{"formula": "YCuTe2", "sg": "No. 160", "xc": "r²SCAN", "energy of formation [eV/atom]": -1.05}
{"formula": "Sc4Ni7Si6", "sg": "No. 229", "xc": "r²SCAN", "theoretical band gap [eV]": 0.00}
{"formula": "TmPdSb", "sg": "No. 216", "xc": "GGA-PBE", "energy of formation [eV/atom]": -1.10}
{"formula": "Tc3Ge", "sg": "No. 194", "xc": "r²SCAN", "density [g/cm³]": 10.75, "cohesive energy [eV/atom]": 5.60, "states at Fermi level [per eV per atom]": 1.15}
{"formula": "Fe3Ge4As3", "sg": "No. 229", "xc": "r²SCAN", "volume [Å³/atom]": 14.5}
{"formula": "LaBiOSe2", "sg": "P4/nmm", "xc": "HSE06", "theoretical least direct gap [eV]": 1.02}
{"formula": "sodium tetraiodoindate", "sg": "No. 13", "xc": "r2SCAN+rVV10", "theoretical least direct gap [eV]": 1.63}
{"formula": "CaAl2S4", "sg": "I-4", "xc": "DD-RSH-CAM", "theoretical excess of the least direct gap over the band gap by DD-RSH-CAM [eV]": 0.00}
{"formula": "LiTaPd2", "sg": "No. 12", "xc": "r²SCAN", "bulk modulus [GPa]": 77}
{"formula": "EuGa2H8", "sg": "I4/m", "xc": "r²SCAN", "theoretical least direct gap [eV]": 0.99}
{"formula": "LiFeF4", "sg": "No. 14", "xc": "r2SCAN+U", "spin polarisation of a current along its best direction [%]": 0.0, "largest altermagnetic splitting [eV]": 0.00, "mean altermagnetic splitting [eV]": 0.000, "lead of the best altermagnetic order over the best other [meV per magnetic atom]": -0.5}
{"formula": "LaPtSi", "sg": "No. 194", "xc": "GGA-PBE", "energy of formation [eV/atom]": -1.12}